compound	system	functional	remark	result
reaction cyclo[CH2CH2CH2CHCHCH]* → chd* + H* on Si-terminated TiSi(210) (axes b < c < a)	chd: 1,3-cyclohexadiene	harmonic transition-state theory on rev-vdW-DF2	this method missed its lab check on barriers	base-10 logarithm of the forward reaction rate constant in s⁻¹ at 200 °C 5.4; base-10 logarithm of the forward reaction rate constant in s⁻¹ at 300 °C 6.7; base-10 logarithm of the forward reaction rate constant in s⁻¹ at 400 °C 7.5; log10 k_b (s⁻¹ per site, unit coverages) at 300 °C 7.8
gas-phase reaction SiCl2(NHMe2) → SiCl2 + HNMe2	-	a collision-limit estimate on CCSD(T)//PBE0-D3(BJ)	not checked against measurements	upper bound on log10(k∞/s⁻¹) at 200 °C 5.8; upper bound on log10(k∞/s⁻¹) at 300 °C 8.0; upper bound on log10(k∞/s⁻¹) at 400 °C 9.6